DFT-r2SCAN predicts that a near-interface Si dangling bond with three Si back-bonds at Al2O3/Si(001) (0.5 Å into the Si from interface 2, the lower (001) face of Si against Al2O3, total charge 0, reaction: Si• + HF → Si-F + H) (remark: one path at one site in one model; the released atom ends up bonded, not free; an end point may not be fully relaxed; more than one step, with one saddle converged; not checked against measurements) has a forward barrier of 0.28 eV.
ωB97M-V//PBE0-D3(BJ) gives the gas-phase reaction SbH2(OiPr) → SbH2(OH) + propene (remark: not checked against measurements) a reaction enthalpy at 298 K of 64.4 kJ/mol, a Gibbs energy of reaction at 298 K and 1 bar of 14 kJ/mol, a Gibbs energy of reaction at 500 K and 1 bar of -21 kJ/mol and a Gibbs energy of reaction at 700 K and 1 bar of -56 kJ/mol.
HSE06 ΔSCF on r2SCAN+rVV10 geometries gives a surface Hf atom (bonded to 6 O, and to O of the adsorbate; 1.8 Å below the adsorbate-free surface's top heavy atom; one of 2 alike) beside reacted BuPO3H2 (split into C4H10O3P (on Hf) and H (on O)) on hydroxylated (-111) face of monoclinic-phase HfO2 bearing 2.3 terminal and 2.3 bridging OH groups per square nanometer (adsorption density 0.76 nm⁻²) (remark: its lab check passed, but had no case like this; its calibration, in a metal, may not carry over; other products may be lower; less sure for a transition metal in a compound) a core-level Hf 4f7/2 binding energy (from the vacuum level of the adsorbate-free surface, calibrated to one measured line) of 21.44 eV.
RPBE//rev-vdW-DF2 gives the reaction Mo(C6H6)2* + O* → Mo(C6H6)* + cyclo[CH(O)CHCHCHCHCH]* on Mo(110) precovered with 9.1 O per nm² (cell cross-section 1.75 nm^2) (remark: the barrier may be far too high, as the path may not begin at the reactant's lowest pose; a lower path, on which other bonds change too, may exist; the clean surface's value is doubtful; DFT didn't follow the whole path; the clean surface's cell may differ in width; it binds differently on the clean surface) an energy of the transition state less that on the clean surface, both relative to the gas of 1.46 eV.
scalar-relativistic ωB97M-V gives a two-atom system of uncharged B and Pd in free space (lowest electronic state found, head-on collision, vs. center-of-mass energy) (remark: not checked against measurements) a distance of closest approach (at 1000 eV) of 0.3849 Å and a distance of closest approach (at 3000 eV) of 0.245 Å.
transition-state theory on r2SCAN-D4//PBE0-D3(BJ) predicts that the gas-phase reaction AlH2(OiPr) → AlH + iPrOH (remark: not checked against measurements) has a log10 of the high-pressure rate constant in s⁻¹ (200 °C) of -17.5, a log10 of the high-pressure rate constant in s⁻¹ (300 °C) of -12.0 and a log10 of the high-pressure rate constant in s⁻¹ (400 °C) of -8.2.
DFT-r2SCAN predicts that amorphous In-Ga-Zn-O (In:Ga:Zn = 4:2:3) (remark: a learned potential made the glass) has a share of linked metal-oxygen polyhedra that share a corner of 79 %, a share of linked metal-oxygen polyhedra that share an edge of 20 % and a share of linked metal-oxygen polyhedra that share a face of 0 %.
ωB97M-V/C-PCM//B3LYP-D4 gives the aqueous cleavage of the Si-Si bond of Si(SiH3)(PH2)(OH)-SiH3 (a cluster model of silicon with phosphorus) by F⁻ (3 additional explicit H₂O, etchant at 1 mol L⁻¹, associative reaction path) (remark: this method missed its lab check) a Gibbs energy of the product complex relative to the separated reactants (25 °C) of -65.3 kJ/mol.
r2SCAN+rVV10 predicts that monoclinic (P21/c) Hf0.5Zr0.5O2 with Mg on 3.12% of the cation sites and compensating vacancies on 1.56% of the O sites (clamped to the polar phase's (111) plane at +1% biaxial strain, in its own lowest orientation, one quasi-random Zr16Hf15MgO63 cell) has a density of 8.099 g/cm³ and an effective polar phonon frequency of 341 cm-1.
transition-state theory on r2SCAN+rVV10 predicts that the reaction P(SiH3)3(g) → P(SiH3)2* + SiH3* (dissociative adsorption) at the two atoms of one dimer (bare Si and bare Si) on otherwise H-terminated Si(001)-(2×1) (periodic surface cell, 2.36 nm²) (remark: this method missed its lab check on barriers) has a log10 of the rate of crossing the barrier in s⁻¹ (from the gas at 1 Torr, per free site, 1000 °C) of 4.4, a log10 of the rate constant of crossing the barrier in s⁻¹ (from the adsorbed state, 400 °C) of 11.0, a log10 of the rate constant of crossing the barrier in s⁻¹ (from the adsorbed state, 600 °C) of 11.4, a log10 of the rate constant of crossing the barrier in s⁻¹ (from the adsorbed state, 800 °C) of 11.7 and a log10 of the rate constant of crossing the barrier in s⁻¹ (from the adsorbed state, 1000 °C) of 11.9.
TASK predicts that an O vacancy plus 2 H near the a-SiO2/a-InGaZnO4 heterointerface, model 2 (depth in a-SiO2 = 5.7 Å, relative to interface 2) (remark: one site in one model; a metastable level in HSE06; the same calculation in HSE06 missed its lab check) has a transition level above valence band of amorphous InGaZnO4 (+2/0) of 0.50 eV.
transition-state theory on r2SCAN+rVV10 predicts that bis(ethylcyclopentadienyl)ruthenium adsorbed on a full inhibitor layer of chlorotrimethylsilane (bound by SiMe3Cl → SiC3H9* + Cl*; 2.2 per nm²) on clean TiN(100) surface (simulation cell cross-section 1.78 nm²) (remark: not checked against measurements; with estimated vibrations) has a Arrhenius activation energy of molecular desorption (250 °C) of 0.67 eV, a log10 of the prefactor of molecular desorption in s⁻¹ (250 °C) of 18.2, a log10 of the rate constant of molecular desorption in s⁻¹ (150 °C) of 10.3, a log10 of the rate constant of molecular desorption in s⁻¹ (250 °C) of 11.8 and a log10 of the rate constant of molecular desorption in s⁻¹ (350 °C) of 12.8.